First-principles data

Within HSEsol, europium manganite [Pnma] is found to have a heat of formation of -2.61 eV per atom.